Computed values

We ran ωB97M-V//ωB97X-D3(BJ) on gaseous C6F5 (name: pentafluorophenyl radical) and found that its adiabatic electron affinity EA_ad is 3.22 eV.
When gaseous Si2H4 (name: disilene) is calculated with PBE0-D3(BJ)//ωB97X-D3(BJ) (remark: this method's mean absolute error is over its lab check's limit), the adiabatic electron affinity EA_ad is 1.34 eV.
We ran B2GP-PLYP-D3(BJ)//ωB97X-D3(BJ) on gaseous Al(MeCp)Me2 (name: dimethyl(methylcyclopentadienyl)aluminium) (remark: not checked against measurements; the ion is at best metastable) and found that its AEA with rearrangement upon electron attachment is 0.01 eV and its VDE of the rearranged anion is 1.03 eV.
When gaseous GeH(NMe3) (name: hydrido(trimethylamine)germanium) is calculated with ωB97M-V//ωB97X-D3(BJ) (remark: not checked against measurements), the adiabatic EA (anion relaxes to weakly associated fragments) is 0.20 eV.
We ran ωB97M-V//ωB97X-D3(BJ) on gaseous FeS2 (name: iron disulfide) (remark: not checked against measurements; unsure, as CCSD(T) disagrees; a ground state's spin is unsure; spin-contaminated) and found that its adiabatic electron affinity EA_ad is 3.35 eV.
When gaseous SnMe2(NHMe) (name: dimethyl(methylamido)tin) is calculated with ωB97M-V//ωB97X-D3(BJ) (remark: not checked against measurements), the adiabatic electron affinity EA_ad is 1.65 eV.
We ran ωB97M-V//ωB97X-D3(BJ) on gaseous HfCl(OtBu) (name: (tert-butoxo)chlorohafnium) (remark: not checked against measurements; the spin-orbit correction may lower a closed shell slightly too much) and found that its adiabatic electron affinity EA_ad is 0.67 eV.
When gaseous GaH(NH2)2 (name: diamidohydridogallium) is calculated with B2GP-PLYP-D3(BJ)//ωB97X-D3(BJ) (remark: not checked against measurements; the ion is at best metastable), the adiabatic electron affinity EA_ad is -0.38 eV and the vertical photodetachment energy of the anion is 0.46 eV.
We ran PBE0-D3(BJ)//ωB97X-D3(BJ) on gaseous Ir(iPr-amd) (name: (N,N'-diisopropylacetamidinato)iridium) (remark: not checked against measurements; a ground state's spin is unsure) and found that its AEA with rearrangement upon electron attachment is 0.72 eV and its VDE of the rearranged anion is 1.33 eV.
We ran PBE0-D3(BJ)//ωB97X-D3(BJ) on gaseous Se(vinyl)2 (name: divinylselenium) (remark: not checked against measurements; the ion is at best metastable) and found that its adiabatic electron affinity EA_ad is -0.63 eV and its vertical photodetachment energy of the anion is 1.07 eV.
When gaseous FeI2 (name: iron diiodide) is calculated with ωB97M-V//ωB97X-D3(BJ) (remark: not checked against measurements), the adiabatic electron affinity EA_ad is 2.51 eV.
When gaseous Ir(PH3) (name: (phosphine)iridium) is calculated with CCSD(T)//ωB97X-D3(BJ) (remark: not checked against measurements; a ground state's spin is unsure), the adiabatic electron affinity EA_ad is 0.69 eV and the vertical photodetachment energy of the anion is 0.76 eV.